CuCo₇Ta₃W (#156) / EAM (force field) (remark: without LO-TO splitting) / maximum zone-center phonon frequency (no LO-TO splitting): 406 cm⁻¹
C₃F₃BrN₂S₃ (#11), fixed C₃H₃BrN₂S₃ cell / rVV10 (remark: doubtful) / harmonic average of the effective mass of holes over crystal directions: 1.840 mₑ